Calculated properties

Crystal & Case & Functional & Remark & log10 of the equilibrium fractional coverage by the intact molecule at 250 °C, ignoring reactions \\
\hline
amorphous Si3N4 with 4.3×10¹⁴ cm⁻² NH2 and 4.3×10¹⁴ cm⁻² NH & (cyclopentadienyl)tris(dimethylamido)hafnium adsorbed on a full inhibitor layer of butyltrihydroxysilane (bound by Si(nBu)(OH)3 + NH2* → SiC4H11O3* + NH3; 3.4 per nm²), 1.16 nm² cell, gas at 10 Pa & transition-state theory on HSE06-D3(BJ)//r2SCAN+rVV10 & not checked against measurements; one patch of a glass that a learned potential made; the slab has a lower form; with estimated vibrations & -9.4 \\
bare Ru(0001) surface & NH3 adsorbed on a full inhibitor layer of acetic acid (bound by AcOH → C2H3O2* + ½ H2; 7.6 per nm²), 1.57 nm² cell, gas at 10 Pa & transition-state theory on rev-vdW-DF2//r2SCAN+rVV10 & r2SCAN+rVV10 missed its lab check on layers' densities and losses; includes a rearrangement of the surface & -10.6 \\
a-SiO2 with a surface OH coverage of 4.1 per nm² & AsH3 adsorbed, 1.45 nm² cell, gas at 10 Pa & transition-state theory on r2SCAN+rVV10 & not checked against measurements; one patch of a glass that a learned potential made; the slab has a lower form & -7.3 \\
a-Al2O3 with a surface OH coverage of 7.2 per nm² & bis(cyclopentadienyl)dihydridomolybdenum adsorbed on a full inhibitor layer of (dimethylamino)trimethylsilane (bound by SiMe3(NMe2) + H* → SiC3H9* + C2H7N; 2.7 per nm²), less one molecule per cell,, 1.11 nm² cell, gas at 10 Pa & transition-state theory on r2SCAN+rVV10 & not checked against measurements; one patch of a glass that a learned potential made; the slab has a lower form; with estimated vibrations & -5.4 \\
bare W(110) surface & ZrCl4 adsorbed on a full inhibitor layer of (dimethylamino)trimethylsilane (bound by SiMe3(NMe2) → SiC5H14N* + ½ H2; 2.0 per nm²), 1.48 nm² cell, gas at 10 Pa & transition-state theory on r2SCAN+rVV10 & not checked against measurements; the inhibitors move aside, over an unknown barrier; with estimated vibrations & 0.0 \\
bare Cu(111) & RuO4 adsorbed on a full inhibitor layer of pyrrole (bound by pyrrole → C4H4N* + ½ H2; 4.0 per nm²), less one molecule per cell,, 1.48 nm² cell, gas at 10 Pa & transition-state theory on rev-vdW-DF2//r2SCAN+rVV10 & not checked against measurements; with estimated vibrations & 0.0 \\
bare Mo(110) & tricarbonyl(trimethylenemethane)ruthenium adsorbed on a full inhibitor layer of butylphosphonic acid (bound by BuPO3H2 → PC4H10O3* + ½ H2; 5.9 per nm²), less one molecule per cell,, 1.54 nm² cell, gas at 10 Pa & transition-state theory on optB88-vdW//r2SCAN+rVV10 & not checked against measurements; the reference layer relaxed to a lower form; with estimated vibrations & -9.2 \\
a-HfO2 with a surface OH coverage of 6.7 per nm² & dimethylbis(methylcyclopentadienyl)hafnium adsorbed on a full inhibitor layer of butanethiol (bound by BuSH + OH* → C4H9S* + H2O; 3.3 per nm²), less one molecule per cell,, 1.19 nm² cell, gas at 10 Pa & transition-state theory on r2SCAN+rVV10 & not checked against measurements; one patch of a glass that a learned potential made; with estimated vibrations & -7.0 \\
a-TiO2 with a surface OH coverage of 4.1 per nm² & bis(ethylcyclopentadienyl)ruthenium adsorbed on a full inhibitor layer of acetylacetone (enol) (bound by Hacac + OH* → C5H7O2* + H2O; 2.0 per nm²), less one molecule per cell,, 1.46 nm² cell, gas at 10 Pa & transition-state theory on rev-vdW-DF2//r2SCAN+rVV10 & not checked against measurements; one patch of a glass that a learned potential made; with estimated vibrations & -6.9 \\
TiN(111) surface with 1 ML of NH at the lattice positions of the next N layer & H2 adsorbed, 0.93 nm² cell, gas at 10 Pa & transition-state theory on optB88-vdW//r2SCAN+rVV10 & not checked against measurements & -7.7 \\